Simulation summary

DFT-r2SCAN predicts that an In atom (neighbours O at 2.04, 2.06, 2.15, 2.20, 2.53 and 2.59 Å; nearest metal Zn at 2.98 Å) in amorphous InGaZnO4 of low density (5.53 g/cm³) (defect-free, quenched sample 4) (remark: not checked against measurements; a learned potential made the glass) has an initial-state In 1s binding-energy shift (relative to its element's mean in the defect-free film) of 0.14 eV.